Calculated properties

tetragonal Zr4TiZn (space group P4/mmm) was studied in HSE, where its near-Fermi-level density of states (DOS, window half-width ≈ 0.2 eV) equals 1.041 states/eV per atom.
Within PBEsol+SOC, tetragonal La2PdCu (space group P4/mmm) is found to have a near-Fermi-level density of states (DOS, window half-width ≈ 0.2 eV) of 1.021 states/eV per atom.
Within LAK, Au2AgSn2 (space group P3m1) (on the lattice of Pd2AgSn2) is found to have a near-Fermi-level density of states (DOS, window half-width ≈ 0.2 eV) of 0.331 states/eV per atom.
Within GGA-PBEsol, orthorhombic NbTa2Mo3 (space group Amm2) (cell parameters taken from NbW2Mo3) is found to have a near-Fermi-level density of states (DOS, window half-width ≈ 0.2 eV) of 0.592 states/eV per atom, a direction-averaged Drude plasma frequency of 7.757 eV and a ρ × λ (directional average) of 6.819 10⁻¹⁶ Ω m².
Within BEEF-vdW, BaAg2Si2 (space group I4/mmm) (+2% biaxial strain in the (110) plane) is found to have a near-Fermi-level density of states (DOS, window half-width ≈ 0.2 eV) of 0.368 states/eV per atom, an E(ε) − E(0) of 6.248 meV/atom and an average in-plane stress (tensile positive) of 2.183 GPa.
trigonal In2H2IBr3 (space group P3m1) (cell parameters taken from Sc2H2IBr3) was studied in optB88-vdW, where its near-Fermi-level density of states (DOS, window half-width ≈ 0.2 eV) equals 0.281 states/eV per atom.
Within optB88-vdW, orthorhombic MoCu4Al (space group Cmmm) is found to have a near-Fermi-level density of states (DOS, window half-width ≈ 0.2 eV) of 0.488 states/eV per atom.
gamma-TiCu (space group P4/nmm) ((110) biaxial strain, ε = -3%) was studied in r²SCAN, where its near-Fermi-level density of states (DOS, window half-width ≈ 0.2 eV) equals 0.537 states/eV per atom, its average band velocity magnitude at EF equals 4.175 10⁵ m/s, its E(ε) − E(0) equals 24.90 meV/atom and its average in-plane stress (tensile positive) equals -10.27 GPa.
tetragonal Co2IrZn (space group P4/mmm) was studied in GGA-PBEsol, where its near-Fermi-level density of states (DOS, window half-width ≈ 0.2 eV) equals 1.572 states/eV per atom, its average band velocity magnitude at EF equals 2.108 10⁵ m/s, its spin polarisation near the Fermi level equals -65.26 %, its arithmetic mean of the Voigt and Reuss shear moduli equals 70.80 GPa, its Hill-averaged Young's modulus equals 191.7 GPa and its elastic stiffness coefficient c11 equals 285.7 GPa.
trigonal Zr3VIn2C2 (space group P3m1) was studied in r2SCAN+SOC, where its near-Fermi-level density of states (DOS, window half-width ≈ 0.2 eV) equals 0.384 states/eV per atom.
Within r²SCAN, hexagonal Ti4InGeN2 (space group P-6m2) is found to have a near-Fermi-level density of states (DOS, window half-width ≈ 0.2 eV) of 0.522 states/eV per atom.
rhombohedral TiN (titanium mononitride) (space group R3m) was studied in r2SCAN-L, where its near-Fermi-level density of states (DOS, window half-width ≈ 0.2 eV) equals 0.204 states/eV per atom and its average band velocity magnitude at EF equals 2.516 10⁵ m/s.
orthorhombic Pt4AgTiCu4 (space group Pmmm) (P = 5 GPa) was studied in r2SCAN+rVV10, where its near-Fermi-level density of states (DOS, window half-width ≈ 0.2 eV) equals 0.472 states/eV per atom.
Within rMGGAC, Heusler FeCo2Ge (space group Fm-3m) is found to have a near-Fermi-level density of states (DOS, window half-width ≈ 0.2 eV) of 0.150 states/eV per atom, an average band velocity magnitude at EF of 10.12 10⁵ m/s, a spin polarisation near the Fermi level of 99.85 % and a highest spin moment of any atom of 3.171 Bohr magnetons.
Within HSE, tetragonal Mn4BC (space group I422) is found to have a near-Fermi-level density of states (DOS, window half-width ≈ 0.2 eV) of 0.626 states/eV per atom.
Within PBEsol+SOC, NdScSi (space group I4/mmm) is found to have a near-Fermi-level density of states (DOS, window half-width ≈ 0.2 eV) of 4.227 states/eV per atom, a highest spin moment of any atom of 3.155 Bohr magnetons and a maximum on-site orbital magnetic moment (absolute value) of 3.650 Bohr magnetons.
PtSe (space group R3m) (+1% biaxial strain in the (0001) plane) was studied in r2SCAN+SOC, where its near-Fermi-level density of states (DOS, window half-width ≈ 0.2 eV) equals 0.449 states/eV per atom, its E(ε) − E(0) equals 2.209 meV/atom and its average in-plane stress (tensile positive) equals 1.788 GPa.
hexagonal CuIn (space group P63/mmc) (uniaxially strained by -3% along [1-100]) was studied in LDA, where its near-Fermi-level density of states (DOS, window half-width ≈ 0.2 eV) equals 0.408 states/eV per atom, its average band velocity magnitude at EF equals 10.64 10⁵ m/s, its E(ε) − E(0) equals 2.412 meV/atom and its uniaxial normal stress (compression negative) equals -1.274 GPa.
PdPtNi2Ge2 (space group P4mm) was studied in MS-B86bl, where its near-Fermi-level density of states (DOS, window half-width ≈ 0.2 eV) equals 0.190 states/eV per atom.
monoclinic Sc4PAsBi2 (space group P2/m) was studied in LDA, where its near-Fermi-level density of states (DOS, window half-width ≈ 0.2 eV) equals 0.294 states/eV per atom.
Within r²SCAN, δ-AuSn (uniaxially strained by -1% along [0001]) is found to have a near-Fermi-level density of states (DOS, window half-width ≈ 0.2 eV) of 0.314 states/eV per atom and an average band velocity magnitude at EF of 12.09 10⁵ m/s.
ThCr2Si2-type LaPd2As2 was studied in r²SCAN, where its near-Fermi-level density of states (DOS, window half-width ≈ 0.2 eV) equals 0.306 states/eV per atom.
Within r²SCAN, CaMnSn (space group P4/nmm) (on the lattice of CaRhSn) is found to have a near-Fermi-level density of states (DOS, window half-width ≈ 0.2 eV) of 0.589 states/eV per atom, a spin polarisation near the Fermi level of -41.00 % and a highest spin moment of any atom of 4.135 Bohr magnetons.
Within HSE, CdLaSn (space group P63/mmc) is found to have a near-Fermi-level density of states (DOS, window half-width ≈ 0.2 eV) of 0.498 states/eV per atom, an arithmetic mean of the Voigt and Reuss shear moduli of 35.84 GPa, a Hill-averaged Young's modulus of 89.20 GPa, an elastic stiffness coefficient c11 of 117.6 GPa, an elastic stiffness coefficient c12 of 30.83 GPa and an elastic stiffness coefficient c13 of 45.42 GPa.